Computed values

When an O vacancy with added 2 H near the interface of orthorhombic Hf0.5Zr0.5O2(100) on amorphous SiO2 (0.3 Å from interface 1, on the orthorhombic Hf0.5Zr0.5O2 side) is calculated with r2SCAN (remark: one site in one model; the passivant doesn't stay bonded at the defect; the same calculation in HSE06 missed its lab check), the trap level Et(+4/+2) referenced to EV of orthorhombic Hf0.5Zr0.5O2 is 1.98 eV.